First-principles data

Li14Mn2O9 (P-3, No. 147) / HSE12s / largest local spin magnetic moment μ_spin 4.152 Bohr magnetons
InWO4F (C2/m, No. 12) / N12-SX / calculated largest spacing between adjacent energy levels near the Fermi level 6.356 eV / calculated E_gap (HOMO-LUMO) 6.356 eV
Fr2AgGaF6 (Fm-3m, No. 225), Cd-for-Ga substitution, 1 out of 4 / DFT-r2SCAN / net μ_spin per cell 1 Bohr magnetons / largest local spin magnetic moment μ_spin 0.207 Bohr magnetons
Li3TaSSe3 (R3m, No. 160), Cl-for-Se substitution, 1 out of 12 / MACE-MPA-0+D3(BJ) (machine-learned potential) / substitutional energy -0.8 eV
wolframite indium tantalate / DSH / calculated largest spacing between adjacent energy levels near the Fermi level 6.386 eV / calculated E_gap (HOMO-LUMO) 6.386 eV
Hf2TiN3 (P2_1/m, No. 11), C-for-N substitution (next to 5 Hf and 1 Ti), 1 out of 12 / DFT-r2SCAN / unit-cell parameter a 5.454 Å / b 3.156 Å / lattice parameter c 7.699 Å / doped-site bond distance d_avg, averaged over the 6 nearest neighbours 2.226 Å / change in cell volume per atom 0.616 %
Pt8Ag (I4/mmm), (100) surface, 5.0 Å film / EAM (force field) / specific surface energy 2.3 J/m²
ThCr2Si2-type RbCo2Se2(100), 7.6 Å thick film / HSE03 / magnetization M 1.0 Bohr magnetons per atom